First-principles data

1. amorphous InGaZnO4 of low density (5.24 g/cm³), O atom (neighbours Ga at 1.79 Å (which has 4 O), In at 2.10 Å (5 O), In at 2.21 Å (5 O); 2.0 Å from the defect) at an O vacancy holding one H (charge -1; as H on metal; the missing O was bonded to 1 In, 1 Ga and 1 Zn; nearest metals Ga at 1.8 Å, Zn at 2.1 Å, In at 2.3 Å, Zn at 2.9 Å and Zn at 3.2 Å): r2SCAN ΔSCF (remark: not checked against measurements; a learned potential made the glass; it may ionize in a larger cell; metals trap two of the electrons, and in HSE06 such forms are almost never as stable as charge +1; without the cell's charged background, about 0.2 eV higher per unit of positive charge) core-level O 1s binding-energy shift (relative to its element's mean in the defect-free film) -0.36 eV